When a silicon–oxygen divacancy in Si₂N₂O [#36] (q = -1, S = 1/2, approximately C1 symmetry) is calculated with r2SCAN on HSE06 geometries, the total spin-up minus spin-down population of the N atoms is 0.97 electrons, the total spin-up minus spin-down population of the O atoms is 0.00 electrons and the total spin-up minus spin-down population of the Si atoms is 0.02 electrons.
When N at the O position in anatase TiO₂ (q = +2, S = 1/2, approximate Cs symmetry) is calculated with DD-PBE0 on HSE06 geometries (remark: this charge is never the stable one), the total spin-up minus spin-down population of the N atoms is 0.70 electrons, the total spin-up minus spin-down population of the O atoms is 0.33 electrons and the total spin-up minus spin-down population of the Ti atoms is -0.03 electrons.
We ran r2SCAN on HSE06 geometries on interstitial N in monoclinic ZrO₂ (q = +2, S = 1/2, approximately C1 symmetry) and found that its total spin-up minus spin-down population of the N atoms is 0.65 electrons, its total spin-up minus spin-down population of the O atoms is 0.33 electrons and its total spin-up minus spin-down population of the Zr atoms is 0.02 electrons.
We ran r2SCAN on HSE06 geometries on interstitial Ta in beta-Si₃N₄ (q = 0, S = 1/2, approximately S₆ symmetry) and found that its total spin-up minus spin-down population of the N atoms is 0.22 electrons, its total spin-up minus spin-down population of the Si atoms is 0.02 electrons and its total spin-up minus spin-down population of the Ta atoms is 0.76 electrons.
When a pair made of a vacant O site and N at the O position in zincite (ZnO) (q = +2, S = 1/2, approximate Cs symmetry) is calculated with PBEsol on HSE06 geometries, the total spin-up minus spin-down population of the N atoms is 0.45 electrons, the total spin-up minus spin-down population of the O atoms is 0.35 electrons and the total spin-up minus spin-down population of the Zn atoms is 0.20 electrons.
When a N-vacancy complex in c-Si (q = 0, S = 1/2, approximate Cs symmetry) is calculated with r2SCAN on HSE06 geometries, the total spin-up minus spin-down population of the N atoms is 0.01 electrons and the total spin-up minus spin-down population of the Si atoms is 0.99 electrons.
We ran DD-PBE0 on HSE06 geometries on N on O's site in rutile SnO2 [P42/mnm] (charge +1, spin 1, about Cs symmetry) (remark: this charge is never the stable one) and found that its total spin-up minus spin-down population of the N atoms is 1.67 electrons, its total spin-up minus spin-down population of the O atoms is 0.34 electrons and its total spin-up minus spin-down population of the Sn atoms is -0.01 electrons.